Computed values

[PBEsol ΔSCF on r2SCAN+rVV10 geometries] α-quartz SiO2(0001) with 9.7 geminal silanols per nm², C atom (bonded to 3 H and C; one of 3 alike) of intact adsorbed AlEt3, coverage 0.70 per nm² (remark: its lab check passed, but had no case like this): C 1s core-level binding energy (CLBE, from the surface's pre-adsorption vacuum level, aligned to one measured peak) = 289.45 eV
[RPBE] P at the (11-21)[1-100] symmetric tilt grain boundary in hcp Ru, one solute atom per 0.84 nm² (remark: only its sign in r2SCAN was checked against measurements): solute-induced change in the work of separation per solute atom in the Rice-Wang model, lowest-energy site on either fracture surface (negative = embrittling) = -2.06 eV
[ωB97M-V without VV10//ωB97X-D3(BJ)] gaseous B(OiPr)3, name: triisopropoxyborane: dipole moment = 0.05 D
[RPBE//r2SCAN+rVV10] Si-terminated Ge(001)-(2×1), clean apart from the reaction site, with Si as the top atomic layer, reaction H* + H* → H2(g) (recombinative desorption) at neighbouring atoms of two dimers in one row (Si-H and Si-H), 2.56 nm² supercell (remark: not checked against measurements; a bare dimer is flat rather than buckled in some state; a state with two lone dangling bonds may have a lower, spin-polarized form): reaction energy to the separated products = 1.31 eV, reaction energy to the adsorbed products, before desorption = 1.80 eV
[optB88-vdW//rev-vdW-DF2] CH3NHC/Rh(111) (remark: the same calculation in rev-vdW-DF2 missed its lab check): ΔEf (vs. CH4(g), NH3(g), H2(g)) = 1.30 eV
[GGA-PBEsol] face-centered cubic Al, Pt_Al (remark: this method missed its lab check): principal value of the isotropic elastic dipole tensor, P (positive = expansive) = -3.5 eV
[TASK on r2SCAN+rVV10 geometries] MFM capacitor at V = 0 (film: Pca21 Hf0.5Zr0.5O2 (001), both electrodes: Mo (110)), 8 cation planes thick, ordered alloy, bcc Mo strained to fit the film, abrupt single-domain model, polarization counted from cubic fluorite, with Al in place of all the outermost cations and 1/2 O removed for each outermost cation at its top interface, at the top electrode (remark: the same calculation in r2SCAN+rVV10 missed its lab check; includes any change in the interface's bonding): n-type SBH difference between polarization states (away from minus toward the electrode) = 1.91 eV
[r²SCAN] zinc-blende GaAs, (O_As–N_As) defect complex, q = +1 (remark: such values missed their lab check; one k-point can split like atoms by about 0.3 eV): initial-state chemical shift of the As 3d binding energy with respect to the defect-free host, averaged over 2 atoms located 3.1 Å from the center of the defect = 0.28 eV, ΔEB(As 3d) w.r.t. perfect bulk (initial-state approx., 1 atom, 3.5 Å from defect center) = 0.42 eV, initial-state chemical shift of the As 3d binding energy with respect to the defect-free host, averaged over 2 atoms located 5.1 Å from the center of the defect = 0.14 eV, initial-state chemical shift of the As 3d binding energy with respect to the defect-free host, averaged over 2 atoms located 5.4 Å from the center of the defect = 0.18 eV, ΔEB(As 3d) w.r.t. perfect bulk (initial-state approx., 1 atom, 5.9 Å from defect center) = 0.12 eV
[detailed balance with unit sticking on optB88-vdW//rev-vdW-DF2] Al(N(CH3)2)2(CH3) adsorbed on Al-terminated Al3Ti(110) (remark: the same calculation in rev-vdW-DF2 missed its lab check on binding energies): log10 of the rate constant for desorption in s⁻¹ at 200 °C = -6.7, log10 of the rate constant for desorption in s⁻¹ at 300 °C = -2.0, log10 of the rate constant for desorption in s⁻¹ at 400 °C = 1.3
[scalar-relativistic Hartree-Fock] two-atom system of uncharged Ru and W in free space, lowest state identified, spin-unrestricted SCF (remark: unlike r2SCAN's): excess of α over β electrons at an interatomic distance of 0.8 Å = 4, excess of α over β electrons at an interatomic distance of 0.9 Å = 4, excess of α over β electrons at an interatomic distance of 1 Å = 4, excess of α over β electrons at an interatomic distance of 1.1 Å = 4, excess of α over β electrons at an interatomic distance of 1.8 Å = 0.00, excess of α over β electrons at an interatomic distance of 2 Å = 0.00
[rev-vdW-DF2] SiI on the Si/Ti-terminated C54 TiSi2(131) surface (a < b < c setting) (remark: this method missed its lab check; the surface itself rearranges; some starts fell apart, so it may be short-lived): ΔEf (vs. SiH4(g), HI(g), H2(g)) = -1.72 eV
[optB86b-vdW on r2SCAN geometries] niobium carbide NbC (No. 225), Al_C (remark: not checked against measurements): Al impurity formation energy, referenced to bulk Al and diamond = 4.52 eV